We ran r2SCAN+rVV10 on polar orthorhombic (Pca21) Hf0.5Zr0.5O2 with Ca on 3.12% of the cation sites and compensating vacancies on 1.56% of the O sites ((001) film at +3% biaxial strain, one quasi-random Zr16Hf15CaO63 cell, uniform polarization reversal through the tetragonal structure) (remark: not checked against measurements; the tetragonal structure is no minimum here, so the path may pass by others) and found that its energy of the reversed state relative to the start, with the dopants left in place is 11.0 meV per formula unit and its spontaneous polarization (half the charge switched along c) is 37.0 μC/cm².
When one extra H2O molecule (intact or dissociated into two OH groups) in amorphous In-Ga-Zn-O (In:Ga:Zn = 5:1:6) (at a site beside a void where it rests at charge 0 as two hydroxyls, with O bonded to Zn at 2.09 Å, In at 2.27 Å, In at 2.30 Å, and O bonded to Zn at 1.96 Å, Zn at 2.05 Å, Zn at 2.23 Å, Fermi level at the conduction band minimum, against water vapour) is calculated with DFT (r2SCAN) (remark: a learned potential made the glass; not checked against measurements, and a related check on crystals missed; without dispersion; one site in one model; includes a lasting rearrangement of the glass), the formation energy (charge 0) is -0.86 eV.
When calcium-doped ZrO₂, antipolar orthorhombic phase (Pbca), 3.12% of cation sites doped, 1.56% of oxygen sites vacant as compensation (coherent with the (111) plane of the polar phase at +1% biaxial strain, in its own most stable orientation, one SQS supercell (Zr₃₁CaO₆₃)) is calculated with r2SCAN+rVV10 (remark: not checked against measurements), the calculated band gap (counting any defect levels) is 4.0 eV.
When substitutional Be on the Ga site at the (111) intrinsic stacking fault in GaAs (gallium monoarsenide) (F4̄3m) (net charge -1 e) is calculated with r2SCAN (VASP), the Bader charge of Be (on the site nearest the fault plane) is 1.5 e, the shortest Be-As distance (on the site nearest the fault plane) is 2.297 Å, the displacement of Be off its site (on the site nearest the fault plane) is 0.01 Å, the Bader charge of Be (far from the fault) is 1.5 e, the shortest Be-As distance (far from the fault) is 2.294 Å and the displacement of Be off its site (far from the fault) is 0.00 Å.
When the reaction SiCl2(g) + H* → SiHCl2* (insertion in a surface bond) at a surface Si atom on strained Si(001)-2x1:H (−3.0% in-plane, negative for compression) (in-plane supercell area 2.22 nm²) is calculated with transition-state theory on RPBE//r2SCAN+rVV10 (remark: not checked against measurements), the log10 of the rate of crossing the barrier in s⁻¹ (from the gas at 1 Torr, per free site, 400 °C) is -5.2, the log10 of the rate of crossing the barrier in s⁻¹ (from the gas at 1 Torr, per free site, 600 °C) is -3.6, the log10 of the rate of crossing the barrier in s⁻¹ (from the gas at 1 Torr, per free site, 800 °C) is -2.6 and the log10 of the rate of crossing the barrier in s⁻¹ (from the gas at 1 Torr, per free site, 1000 °C) is -1.8.
When manganese at the silicon position (Mn_Si) in beta-trisilicon tetranitride (M_tot = 2 μ_B at q = +1, M_tot = 3 μ_B at q = 0) is calculated with HISS (remark: such barriers missed their lab check, and real ones can be far lower), the classical capture barrier from the configuration-coordinate curves (hole capture at charge 0) is 0.00 eV and the Marcus capture barrier (hole capture at charge 0) is 0.01 eV.
We ran optB88-vdW//rev-vdW-DF2 on the (101) facet of PtSi (platinum monosilicide) (Pnma) (outer planes as cut: Si/Si/Pt/Pt at depths of 0.0/0.7/0.8/0.9 Å, axes: 5.7 × 3.6 × 6.0 Å) (remark: not checked against measurements) and found that its surface energy is 1.4 J/m².
When a surface O atom (bonded to H and Al, and to Si of the adsorbate; donating an H bond to O; 0.3 Å above the adsorbate-free surface's top heavy atom) beside intact adsorbed SiCl2 on hydroxylated α-Al2O3(0001), with 15.3 bridging OH per nm² (coverage 0.73 per nm²) is calculated with r2SCAN on r2SCAN+rVV10 geometries, the Bader charge of O (ground state) is -1.58 e and the Bader charge of O (with the core hole, counting its charge) is -0.98 e.
When polar orthorhombic (Pca2_1) ZrO₂, Gd on 3.12% of cation sites, Ga on 3.12% of cation sites, compensating O vacancies on 1.56% of O sites (zero stress, single Zr₃₀GdGaO₆₃ SQS, single domain, axis 1 ∥ long axis, axis 3 ∥ P (fluorite reference)) is calculated with hybrid DFT (HSE06) (remark: not checked against measurements), the piezoelectric constant e33 is -1.04 C/m², the piezoelectric constant e31 is -1.48 C/m², the piezoelectric constant e32 is -1.53 C/m², the piezoelectric constant e15 is -0.17 C/m² and the piezoelectric constant e24 is 0.74 C/m².
We ran r2SCAN on HSE06 geometries on ruthenium at the indium position (Ru_In) in bixbyite indium sesquioxide (Ia3̄) (charge +2, spin 3/2, on the In site with 6 O at a mean 2.18 Å, about S6 symmetry, nucleus: In with 6 O at 2.11 to 2.24 Å, 3.85 Å from the atom with the most spin, mean of 6 alike) and found that its quadrupole coupling eQVzz/h of ¹¹⁵In is -133 MHz and its net spin on the atom (in its Voronoi cell) is 0.002 electrons.
We ran r2SCAN+rVV10 on one He atom in amorphous Si2N2O (at one cell's bottleneck, in a ring of 5 Si, 4 N and 1 O atoms, centred 2.1 Å from the nearest atom of the undisturbed glass, closest contact He to N 2.23 Å) (remark: not checked against measurements; a learned potential made the glass) and found that its barrier to permeation (highest point of the easiest path through the glass, relative to the free gas) is 0.89 eV, its barrier to diffusion (highest point of the easiest path through the glass, relative to the lowest site) is 0.87 eV and its zero-point correction to the barrier to permeation is 0.07 eV.
We ran DFT (r2SCAN) on Rh on Ga's site in InGaZnO4 (P2/m) (Ga and Zn ordered in rows, charge +2, atom: O with 1 Rh at 1.82 Å and 2 Zn at 2.07 to 2.08 Å, 1.8 Å from the defect) and found that its Bader charge of O (ground state) is -0.95 e.
When an O atom (in C5H7O2; bonded to C, and to Si of the surface; O-C 1.27 Å, O-surface Si 1.92 Å) of reacted acetylacetone (enol) (split into C5H7O2 (on Si) and H (on O)) on dried amorphous SiO2, with strained, exposed Si and 1.4 free OH per nm² (coverage 0.69 per nm²) is calculated with PBEsol ΔSCF on r2SCAN+rVV10 geometries (remark: its lab check passed, but had no case like this; one small patch, and a learned potential made the glass; the surface is metastable, as it has a lower form; other products may be lower), the core-level O 1s binding energy (from the vacuum level of the adsorbate-free surface, calibrated to one measured line) is 538.48 eV and the core-level O 1s binding-energy shift (relative to the substrate's own line) is 0.31 eV.
We ran PBE0-D3(BJ)/SMD//B3LYP-D4 on Ge-H scission by OH⁻ (aq., Ge(SiH₃)₂F-H cluster for SiGe) (associative attack at 1 molar etchant, with 3 more water molecules included explicitly) (remark: this method missed its lab check; ωB97M-V's barriers for Ge and SiGe are far above those from measured etch rates) and found that its Gibbs energy barrier at 25 °C (largest rise from the reactants or any minimum reached first) is 88.4 kJ/mol and its log10 of the Eyring rate per bond in s⁻¹ (25 °C, 1 mol/L of etchant) is -2.7.
When substoichiometric polar Pca2_1 Hf₀.₂₅Zr₀.₇₅O₂ with uncompensated oxygen vacancies occupying 1.56% of the O sublattice (stress-free, one Zr₂₄Hf₈O₆₃ SQS, homogeneous ferroelectric reversal along the tetragonal-mediated path) is calculated with DFT (LDA) (remark: the same calculation in r2SCAN+rVV10 missed its lab check; real films switch at far lower fields), the intrinsic coercive field from the path's steepest slope (forward) is 12.6 MV/cm and the intrinsic coercive field from the path's steepest slope (backward) is 13.0 MV/cm.
When magnesium at an interstitial site (Mgᵢ) in HfZrO₄ (hafnium zirconate) (Pc) (ordered alloy, at the energy minimum of the migration path) is calculated with hybrid DFT (HSE06) (remark: a rival form or path lies close; not checked against measurements), the lowest principal value of the elastic dipole (positive if it expands the crystal) (charge +2, Fermi level at the valence band top) is 13.1 eV, the middle principal value of the elastic dipole (positive if it expands the crystal) (charge +2, Fermi level at the valence band top) is 16.7 eV and the highest principal value of the elastic dipole (positive if it expands the crystal) (charge +2, Fermi level at the valence band top) is 33.1 eV.
When wurtzite Al0.75Sc0.25N with B on 8.33% of the cation sites (stress-free, one quasi-random Al32Sc12B4N48 cell) is calculated with DFT (LDA) (remark: the same calculation in r2SCAN+rVV10 missed its lab check), the electromechanical coupling kt² is 20.0 %.
We ran ωB97M-V//PBE0-D3(BJ) on the gas-phase reaction NH2Br → NHBr + H (remark: not checked against measurements) and found that its bond dissociation enthalpy at 298 K is 392.4 kJ/mol, its Gibbs energy of reaction at 298 K and 1 bar is 358 kJ/mol, its Gibbs energy of reaction at 500 K and 1 bar is 334 kJ/mol and its Gibbs energy of reaction at 700 K and 1 bar is 309 kJ/mol.
We ran DLPNO-CCSD(T)/CBS//B3LYP-D4 plus ωB97M-V/SMD solvation with no outer waters on [SiO₂(OH)₂]2- + C₆H₆O₂ = [SiO(C₆H₄O₂)(OH)₂]2- + H₂O (aqueous) (ligand, in any protonation state: catecholate) (remark: not checked against measurements, and ωB97M-V/SMD's mean absolute error on binding constants is 8.1 log units) and found that its log10 of the equilibrium constant at 25 °C is 8.4.
When wurtzite ZnO with Li on 4.17% of the cation sites and B on 4.17% of the cation sites (stress-free, one quasi-random Zn44Li2B2O48 cell, single domain) is calculated with DFT (r2SCAN) (remark: the same calculation in r2SCAN+rVV10 missed its lab check), the piezoelectric constant d33 is 10.7 pm/V, the piezoelectric constant d31 is -5.3 pm/V, the piezoelectric constant d15 is -12.0 pm/V and the piezoelectric constant d33,f of a clamped film (along c) is 5.54 pm/V.
We ran transition-state theory on r2SCAN+rVV10 on the reaction GaCl3(g) + H* → GaCl2* + HCl(g) (exchange with a surface group; the two bonds swap partners) at a surface Ge atom next to Si on H-covered Si(001)-2×1 (in-plane supercell area 2.36 nm²) (remark: not checked against measurements) and found that its log10 of the rate constant of crossing the barrier in s⁻¹ (from the adsorbed state, 800 °C) is 8.3 and its log10 of the rate constant of crossing the barrier in s⁻¹ (from the adsorbed state, 1000 °C) is 9.1.
We ran DFT (r2SCAN) on the SSSF (4,2) on (0001) in SiC (carborundum) (P6₃mc) (polytype 6H (Ramsdell), Zhdanov stacking sequence running towards the Si face) and found that its fault energy is 2.3 mJ/m².
We ran DD-r2SCAN on lead at the zirconium position (Pb_Zr) in baddeleyite (zirconium oxide) (lowest formation energy configuration for each q) (remark: not checked against measurements) and found that its transition level above valence band (+1/0) is 0.66 eV, its pressure coefficient of the transition level's height above the valence band (+1/0) is -7 meV/GPa and its pressure coefficient of the transition level's depth below the conduction band (+1/0) is 9 meV/GPa.
When gaseous Te(OH)(OEt)⁺ (doublet, cation of: ethoxo(hydroxo)tellurium) is calculated with ωB97X-D3(BJ), the zero-point energy is 2.282 eV.
When an extra Na atom in hydrogenated amorphous silicon, with 10% H (charge +1, mean over cells) is calculated with HSE06 on r2SCAN geometries (remark: not checked against measurements; a learned potential made the glass; a saddle is unconfirmed), the barrier to migrate 10 Å from its lowest site is 1.90 eV.
We ran rev-vdW-DF2 on CH₃CH₂CH₂C* on Al-terminated θ-CuAl₂(001) and found that its shortest bond from adsorbate C to surface Al is 2.00 Å and its longest C-C bond length within the adsorbate is 1.54 Å.
We ran ωB97M-V//ωB97X-D3(BJ) on RuI₂⁻(g) → RuI(g) + I⁻(g) (remark: not checked against measurements) and found that its dissociation energy at 0 K is 2.69 eV.
When the fourth transition state in the aqueous cleavage of the Si-N bond of Si(NH2)3-N(CH3)SiH3 (a cluster model of SiCN) by HF (3 further explicit waters, etchant at 1 mol/L, associative path; at this point: Si-N breaks) is calculated with ωB97M-V/SMD//B3LYP-D4, the Si-N Wiberg bond order (bond to the leaving group) is 0.19, the intrinsic atomic orbital charge on the central Si is 1.80 e and the intrinsic atomic orbital charge on the leaving N is -0.83 e.
We ran rev-vdW-DF2 on CHNC(CH3)NC adsorbed on Ir(111) and found that its net Bader charge on the adsorbate is -0.58 e, its work function change on adsorption (one adsorbate per 1.03 nm²) is -0.89 eV and its highest harmonic wavenumber of the adsorbate is 3069 cm-1.
When Cl in place of one Ti atom 2.2 Å below the Ti(0001) surface (Cl relaxes off the site) is calculated with BEEF-vdW on rescaled rev-vdW-DF2 geometries (remark: the same calculation in rev-vdW-DF2 missed its lab check on pure metals; magnetic, but relaxed without spin; a whole plane shifted sideways, so it may depend on the slab's size; metastable, as a structure with a displaced host atom lies lower; reference state: a whole plane shifted sideways, so it may depend on the slab's size), the segregation energy (from the like site 4.5 Å deep, negative if this site is favored) is 0.00 eV.
We ran B2GP-PLYP-D3(BJ)//ωB97X-D3(BJ) on the gas-phase dissociative electron attachment e⁻ + CF3CF=CHF → CF3CFCF + H⁻ (parent molecule: (Z)-1,2,3,3,3-pentafluoropropene) (remark: not checked against measurements) and found that its thermochemical threshold energy at 0 K is 4.41 eV.
When an unsupported (110) film with a thickness of 4.05 nm, made of NiAl (nickel monoaluminide) (Pm3̄m) (20 monolayers, 300 K, transport along [001], projected onto atomic spheres) is calculated with DFT (r2SCAN), the share of the ballistic conductance (layer 1 from the top, Al/Ni) is 6.1 %, the share of the ballistic conductance (layer 2 from the top, Al/Ni) is 5.1 %, the share of the ballistic conductance (layer 3 from the top, Al/Ni) is 5.2 %, the share of the ballistic conductance (layer 4 from the top, Al/Ni) is 4.8 %, the share of the ballistic conductance (layer 5 from the top, Al/Ni) is 4.6 % and the share of the ballistic conductance (layer 6 from the top, Al/Ni) is 4.8 %.